Calculated properties

At the r²SCAN level, an As substitutional on P (6-fold site) in hexagonal HfCr6P4 (#187) (1 out of 12) shows a lattice parameter a of 6.997 angstrom, a length of lattice vector c of 3.416 angstrom, an average nearest-neighbor distance at the 6-coordinate dopant site of 2.458 angstrom and a change in average atomic volume of 7.107 %.

At the r²SCAN level, La3Pt7Ag2 (C2/m) shows a lattice parameter a of 9.568 angstrom, a length of lattice vector b of 5.525 angstrom and a length of lattice vector c of 9.509 angstrom.

According to r²SCAN+rVV10, Cr substituting for Mn in Mn2GeBr6 (C2/m) (1 in 8) has a lattice parameter a of 16.76 angstrom, a length of lattice vector b of 3.891 angstrom, a length of lattice vector c of 7.774 angstrom, an average nearest-neighbor distance at the 6-coordinate dopant site of 2.680 angstrom and a change in average atomic volume of 0.027 %.

At the r²SCAN level, an In substitutional on Ag in trigonal silver aluminium sulfide (#156) (1 out of 9) shows a lattice parameter a of 3.525 angstrom, a length of lattice vector c of 6.969 angstrom, an average nearest-neighbor distance at the 4-coordinate dopant site of 2.948 angstrom and a change in average atomic volume of 2.168 %.